Calculated properties

Task: estimate the DFT-r2SCAN result for (0001) cleavage through a layer of substitutional Zr on Ru sites in hexagonal ruthenium metal [P6<sub>3</sub>/mmc, hexagonal] (3.95 Zr atoms/nm² (1 per 4 primitive surface cells), charge-neutral supercell, cleaved between atomic layers 2.13 Å apart).
Answer: energy per unit area to pull the two half-crystals rigidly apart by 2.2 Å 4.963 J m⁻² and unrelaxed cleavage energy at full separation 5.475 J m⁻²